First-principles data

Task: estimate the two-component LDA result for L12 Zr₃Al.
Answer: positron lifetime in the perfect crystal 156 ps

Q: What does two-component LDA give for FeAsO4 [C2221]?
A: The positron lifetime in the perfect crystal is 247 ps.